Calculated properties

compound & symmetry & case & method & remark & result \\
\hline
MgPt$_{3}$O$_{6}$ & Cmmm & point defect Sc$_{Mg}$, substituted fraction x = 1/4 & HSE06 & doubtful: a hybrid seldom loses a moment, so this one has probably kept a false state from its start & calculated widest gap near the Fermi level 1.111 eV; calculated gap between filled and empty levels 0.000 eV; net spin moment of the cell 0.000 μB; largest spin moment on one atom 0.000 μB \\
SrMg$_{2}$In$_{9}$ & P4/mmm & neutral point defect Mg$_{In}$ (site 4 of 4), 24 atoms per supercell & vdW-DF3-opt1 & - & density of states within about 0.4 eV of the Fermi level 0.448 states/eV per atom \\
Ir$_{4}$RhAl$_{5}$ & P4/mmm & (110) surface, 4.2-Å-thick slab & PET-OMat-S (machine-learned potential) & - & surface energy 2.0 J/m2 \\
Zr$_{3}$Au$_{3}$Cu$_{2}$ & P-62m & (10-10) surface, 17.8-Å-thick slab & GGA-PBEsol & - & density of states within about 0.2 eV of the Fermi level 0.966 states/eV per atom \\
NiB$_{4}$ & R-3m & point defect Ga$_{B}$ (7-fold site), substituted fraction x = 1/52 & r²SCAN & - & lattice constant a 2.925 Å; lattice constant c 15.00 Å; mean distance from the doped site to its 7 nearest neighbours 2.190 Å; change in volume per atom 1.929 % \\
CsHg$_{2}$InSe$_{4}$ & I222 & - & GGA-PBEsol & - & lattice constant a 6.840 Å; lattice constant b 8.374 Å; lattice constant c 9.201 Å \\
HfAs & Cmcm & (001) surface, 4.4-Å-thick slab & PET-MAD-S 1.6 (machine-learned potential) & - & surface energy 1.4 J/m2 \\
Hf3Se2 & I4/mmm & sheet, 2 layers & optB88-vdW & - & density of states within about 0.2 eV of the Fermi level 0.317 states/eV per atom \\